Simulation summary

Calculations on TaNb2CN2 (Imm2) with DFT-LDA yield a D(E) averaged from about 0.2 eV below to about 0.2 eV above EF of 0.368 states/eV per atom. With GGA-PBE, we obtain for Pd2GeSi (P21/m) a D(E) averaged from about 0.2 eV below to about 0.2 eV above EF of 0.287 states/eV per atom. With GGA-PBEsol, we obtain for Ru2LaP2(101) (#139) (11.4 Å film) a D(E) averaged from about 0.2 eV below to about 0.2 eV above EF of 0.696 states/eV per atom. Calculations on NiCoSi2 (#25) with GGA-PBE yield a D(E) averaged from about 0.2 eV below to about 0.2 eV above EF of 0.362 states/eV per atom, a mean Fermi speed of 3.962 10⁵ m/s, a DOS spin polarization near EF of -30.06 % and a maximum spin magnetic moment on a single atom of 0.374 μ_B. With r2SCAN meta-GGA, we obtain for SnCu2Ag(010) (#11) (6.5 Å film) a D(E) averaged from about 0.2 eV below to about 0.2 eV above EF of 0.311 states/eV per atom. Calculations on AgGaSeTe (P3m1) with GGA-PBE yield a D(E) averaged from about 0.2 eV below to about 0.2 eV above EF of 0.394 states/eV per atom and a mean Fermi speed of 5.760 10⁵ m/s. Calculations on δ-SnAu(11-20) (8.7 Å film) with PW91 yield a D(E) averaged from about 0.2 eV below to about 0.2 eV above EF of 0.426 states/eV per atom. Calculations on the (10-10) surface of Mg5Au (R32) (7.7 Å film) with r2SCAN meta-GGA yield a D(E) averaged from about 0.2 eV below to about 0.2 eV above EF of 0.442 states/eV per atom. Calculations on TiNbO4 (Cmmm) with optB88-vdW yield a D(E) averaged from about 0.2 eV below to about 0.2 eV above EF of 0.608 states/eV per atom. With GGA-PBEsol, we obtain for a (010) film of FeSb2 (iron diantimonide) (about 13 Å thick) (remark: doubtful) a D(E) averaged from about 0.2 eV below to about 0.2 eV above EF of 0.701 states/eV per atom. Calculations on the (100) surface of Ag3Cd (Pnnm) (10.0 Å film) with optB86b-vdW yield a D(E) averaged from about 0.2 eV below to about 0.2 eV above EF of 0.387 states/eV per atom. Calculations on ordered Ta0.5Nb0.5C (#166) with r2SCAN+SOC yield a D(E) averaged from about 0.2 eV below to about 0.2 eV above EF of 0.331 states/eV per atom and a mean Fermi speed of 7.637 10⁵ m/s.